Computed values

Formula, Case, Method, Remark, "r(Si-Si), bond formed, in the product geometry [Å]", H-Si bond length of the newly formed bond in the product [Å]
clean silicon (001) surface with a 2×1 reconstruction, "reaction SiH4(g) → SiH3* + H* (dissociative adsorption) at facing atoms of two dimer rows (bare Si and bare Si), 2.36 nm² cell", r2SCAN+rVV10, "a state with two lone dangling bonds may have a lower, spin-polarized form", 2.33, 1.49